Computed values

compound, space group, system, theory, remark, result
Sr2CrNbO6, C2/m, at 6 GPa, GGA-PBEsol, not the ground state, wavenumber of the lowest-lying optical phonon at the Brillouin zone centre (negative if imaginary) 47.25 cm⁻¹
tetragonal Ti3Mo2Ni, P4/mmm, at the lattice parameters of Ti3Mo2Al, GGA-PBEsol, -, phonon resistivity ρph perpendicular to c at T = 300 K 33.63 μΩ-cm; c-axis electron-phonon resistivity at 300 K 57.78 μΩ-cm; dimensionless electron–phonon coupling λel-ph 0.870; electron mean free path (EMFP) at 300 K 2.329 nm
trigonal TiSi2Se6, P-31m, -, GGA-PBEsol, -, electronic DOS in a window of about ±0.2 eV centered on the Fermi energy 0.287 states/eV per atom; Voigt–Reuss–Hill shear modulus 41.23 GPa; Young's modulus E in the Hill approximation 106.7 GPa; elastic constant C11 146.9 GPa; elastic constant C12 60.15 GPa; elastic constant C13 63.16 GPa
orthorhombic ordered Mg0.4Zn0.6S0.4Te0.6, Imm2, -, r²SCAN+D3(BJ)-ATM, -, theoretical band gap Eg 1.49 eV